Calculated properties

| compound | symmetry | theory | result |
|---|---|---|---|
| NaMnSi2O6 | C2/c, no. 15 | r2SCAN+U (on a learned potential's structures, which DFT didn't relax again where its forces were small, with any size correction from that potential's own relaxations) | migration barrier for interstitial Cu along the easiest path 0.681 eV |
| Sr2CaPd3O6 | Fmmm, no. 69 | r2SCAN meta-GGA | net moment 0.00 μB/atom |